First-principles data

[PBEsol] GeI2LaLu, freestanding sheet, +1.2% biaxial strain in its plane (remark: doubtful): ionisation energy = 4.6 eV
[GFN1-xTB (tight binding)] B4PN3 [P-43m] (remark: without LO-TO splitting): maximum zone-center phonon frequency (no LO-TO splitting) = 1081 cm^-1
[LDA] trigonal ordered HfS0.4Se1.6 [P-3m1] (remark: doubtful: it includes the strain energy of another functional's geometry): formation energy = -1.4 eV/atom
[PBE] rock-salt CHf [Fm-3m]: V/N = 13 Å3/atom